Calculated properties

Fe₂Er₂Ge₂C (space group C2/m, No. 12) by r2SCAN meta-GGA -> shear modulus μ 61 GPa, modulus of elasticity in tension 155 GPa
FeLa₃O₆ (space group Cmc2₁, No. 36) by r2SCAN meta-GGA -> shear modulus μ 46 GPa, modulus of elasticity in tension 124 GPa